ScAgSn in Amm2, no. 38
functional: SOGGA
theoretical band gap: 0.00 eV